Computed values

Nd2Dy2Bi2O8BrCl in P4mm, #99, carriers: electrons, per-atom: 0.05 / DFT (r2SCAN) / r2SCAN superconducting transition temperature at a doping of 0.05 electrons per atom 2.0 K / r2SCAN superconducting transition temperature from anisotropic theory with 0.05 added electrons per atom 2.0 K / r2SCAN λep at 0.05 e⁻/atom doping 0.51 / ω_log (r2SCAN, electron doping of 0.05 e/atom) 16.6 meV
RuOs3Al12 in Amm2, #38, carriers: electrons, per-atom: 0.05 / DFT (r2SCAN) / r2SCAN superconducting transition temperature at a doping of 0.05 electrons per atom 13.8 K / r2SCAN superconducting transition temperature from anisotropic theory with 0.05 added electrons per atom 13.5 K / r2SCAN λep at 0.05 e⁻/atom doping 1.08 / ω_log (r2SCAN, electron doping of 0.05 e/atom) 15.0 meV
CuCd2AlSe4 in I-42m, #121, carriers: electrons, per-atom: 0.05 / DFT (r2SCAN) / r2SCAN superconducting transition temperature at a doping of 0.05 electrons per atom 0.0 K / r2SCAN superconducting transition temperature from anisotropic theory with 0.05 added electrons per atom 0.0 K / r2SCAN λep at 0.05 e⁻/atom doping 0.32 / ω_log (r2SCAN, electron doping of 0.05 e/atom) 9.1 meV
GaS in R-3m, carriers: electrons, per-atom: 0.05 / DFT (r2SCAN) / r2SCAN superconducting transition temperature at a doping of 0.05 electrons per atom 3.6 K / r2SCAN superconducting transition temperature from anisotropic theory with 0.05 added electrons per atom 3.6 K / r2SCAN λep at 0.05 e⁻/atom doping 0.65 / ω_log (r2SCAN, electron doping of 0.05 e/atom) 12.4 meV
PtSnSe4 in P2/c, #13, carriers: electrons, per-atom: 0.05 / DFT (r2SCAN) / r2SCAN superconducting transition temperature at a doping of 0.05 electrons per atom 3.5 K / r2SCAN superconducting transition temperature from anisotropic theory with 0.05 added electrons per atom 3.9 K / r2SCAN λep at 0.05 e⁻/atom doping 0.61 / ω_log (r2SCAN, electron doping of 0.05 e/atom) 13.7 meV
Na2TaNbO4 in P-6m2, #187, carriers: electrons, per-atom: 0.05 / DFT (r2SCAN) / r2SCAN superconducting transition temperature at a doping of 0.05 electrons per atom 16.9 K / r2SCAN superconducting transition temperature from anisotropic theory with 0.05 added electrons per atom 18.4 K / r2SCAN λep at 0.05 e⁻/atom doping 1.32 / ω_log (r2SCAN, electron doping of 0.05 e/atom) 12.6 meV
BiScS3 in P2_1/m, #11, carriers: electrons, per-atom: 0.05 / DFT (r2SCAN) / r2SCAN superconducting transition temperature at a doping of 0.05 electrons per atom 11.9 K / r2SCAN superconducting transition temperature from anisotropic theory with 0.05 added electrons per atom 14.1 K / r2SCAN λep at 0.05 e⁻/atom doping 1.19 / ω_log (r2SCAN, electron doping of 0.05 e/atom) 11.1 meV
WMoS4 in P-6m2, #187, carriers: electrons, per-atom: 0.05 / DFT (r2SCAN) / r2SCAN superconducting transition temperature at a doping of 0.05 electrons per atom 9.6 K / r2SCAN superconducting transition temperature from anisotropic theory with 0.05 added electrons per atom 9.6 K / r2SCAN λep at 0.05 e⁻/atom doping 0.84 / ω_log (r2SCAN, electron doping of 0.05 e/atom) 16.1 meV
SrCaSn2O6 in R-3, carriers: electrons, per-atom: 0.05 / DFT (r2SCAN) / r2SCAN superconducting transition temperature at a doping of 0.05 electrons per atom 8.4 K / r2SCAN superconducting transition temperature from anisotropic theory with 0.05 added electrons per atom 9.9 K / ω_log (r2SCAN, electron doping of 0.05 e/atom) 19.8 meV
HgZrHSCl in P3m1, #156, carriers: electrons, per-atom: 0.05 / DFT (r2SCAN) / r2SCAN superconducting transition temperature at a doping of 0.05 electrons per atom 8.8 K / r2SCAN superconducting transition temperature from anisotropic theory with 0.05 added electrons per atom 8.7 K / r2SCAN λep at 0.05 e⁻/atom doping 0.94 / ω_log (r2SCAN, electron doping of 0.05 e/atom) 12.1 meV
NaMg6GaS8 in Fm-3m, #225, carriers: electrons, per-atom: 0.05 / DFT (r2SCAN) / r2SCAN superconducting transition temperature at a doping of 0.05 electrons per atom 4.8 K / r2SCAN superconducting transition temperature from anisotropic theory with 0.05 added electrons per atom 4.8 K / r2SCAN λep at 0.05 e⁻/atom doping 0.64 / ω_log (r2SCAN, electron doping of 0.05 e/atom) 15.6 meV
SbSiTe3 in P-31c, #163, carriers: electrons, per-atom: 0.05 / DFT (r2SCAN) / r2SCAN superconducting transition temperature at a doping of 0.05 electrons per atom 5.7 K / r2SCAN superconducting transition temperature from anisotropic theory with 0.05 added electrons per atom 5.8 K / r2SCAN λep at 0.05 e⁻/atom doping 0.99 / ω_log (r2SCAN, electron doping of 0.05 e/atom) 7.0 meV